| Formula | Symmetry | Functional | net magnetic moment μ [μB per atom] |
|---|---|---|---|
| Ge2TeI2 | R-3m, no. 166 | HSE06+D3 | 0.00 |